Computed values

Q: What does DFT (LDA) give for Y on the Cr site (Y_Cr) in hexagonal chromium disilicide (x_Y = 11.1%) (remark: doubtful: the moment doesn't fit the electron count, so bands are partly filled on this k-mesh)?
A: The net magnetic moment of the simulation cell (spin only) is 0.558 μ_B and the max. atomic spin moment ms is 0.121 μ_B.

Q: What does DFT-HSE06 give for orthorhombic ordered Sn0.5Ge0.5O2 (Cmmm, No. 65)?
A: The a-axis length is 6.423 Å, the unit-cell parameter b is 6.540 Å, the c-axis length is 3.037 Å, the density ρ is 6.648 g/cc, the mean NN distance is 1.919 Å and the mean nearest-neighbour (NN) distance of tin for a coordination number of 6 is 2.040 Å.